Computed values

* Li2CoInO4 in P2/c, pair: Co In: a learned potential lowest two-atom swap energy from a machine-learned potential (MLIP-relaxed cells, no DFT relaxation) 0.26 eV, machine-learned potential energy difference, lowest competing ordering minus the given structure, in cells relaxed by that potential and not by DFT (smallest cells, or any size if clearly below that structure) -6 meV/atom
* GaInSe2 in R3m: r2SCAN r2SCAN electronic dielectric constant 7.19
* ReY2C2 in Pnma: r2SCAN C-p PDOS at EF 0.052 per eV per atom of any kind
* ZnBaSi in I4_1md: PBE net spin moment 0.00 μB/atom
* W4HfC5 in P6_3/mmc: r2SCAN theoretical density 14.87 g/cm^3, energy of cohesion 7.79 eV per atom, DOS at the Fermi level 0.25 per eV per atom
* Li3CN5 in R3m: r2SCAN computed direct band gap 3.91 eV
* K2InH6B in P-1: r2SCANh V/N 16.8 Å3/atom
* NiMg2La in Cmcm: PBE E_form -0.25 eV per atom